Calculated properties

crystal, case, theory, remark, increase in s-electron count within the atomic sphere relative to the same atom without the defect
amorphous form of InGaZnO4, "Ga atom (with a share of the trapped electrons; neighbours O at 1.84, 1.88 and 1.89 Å; nearest metal In at 2.63 Å; 2.2 Å from the defect) at an O vacancy holding one H (charge -1; as H on metal; the missing O was bonded to 1 In and 3 Ga; nearest metals Ga at 2.0 Å, Ga at 2.2 Å, Ga at 2.5 Å, In at 2.5 Å and In at 2.9 Å)", r²SCAN, "a learned potential made the glass; metals trap two of the electrons, and in HSE06 such forms are almost never as stable as charge +1", 0.07